Simulation summary

We ran r²SCAN on a neutral Ru vacancy (site 1 of 4) in Ru6CoCuAl8 (P4/mmm) (32-atom cell, from the pure elements) and found that its defect formation energy is 1.53 eV.